According to MACE-MPA-0 (machine-learned potential), selenium on the sulfur site in rocksalt SrS (on 1 of 27 sublattice sites) has a substitution energy E_sub of 0.21 eV.